Computed values

At the r2SCAN level, K2LiIrBr6 (space group P-3m1) shows a static dielectric constant of 9.3.
According to HSE06, MnGaSn (space group I4mm) (keeping the MnAlSn lattice) has a computed band gap of 1.46 eV.
At the r2SCAN level, Cs2GeCl5I (space group I4mm) ((110) biaxial strain, ε = -0.75%) shows a computed band gap of 1.45 eV.
At the PBEsol level, Co2PtNi2 (space group C2/m) shows a ΔHf of -0.04 eV/atom.
According to r2SCAN+D3(BJ), Sn2CN4 (space group Aea2) has an average high-frequency dielectric constant of 4.050 and a direction-averaged n(0) of 2.012.
According to HSE12s, Pt2NiGa (space group P4/mmm) (remark: doubtful: the run may have ended in a false, metastable or unconverged electronic or spin state) has a lowest optical-branch frequency at the BZ center (negative for an imaginary mode) of 82.33 1/cm.
According to PBEsol, ordered In0.5Al0.5Sb (space group R3m) ((0001) biaxial strain, ε = -0.75%) has an energy difference ΔE with respect to the unstrained lattice of 1.335 meV/atom and a half-trace of the in-plane stress tensor (compression negative) of -0.776 GPa.
According to r2SCAN, Ga3AlN3Sb (space group Cm) ((001) biaxial strain, ε = -1.2%) (remark: without LO-TO splitting) has a top zone-centre optical mode of 606 1/cm.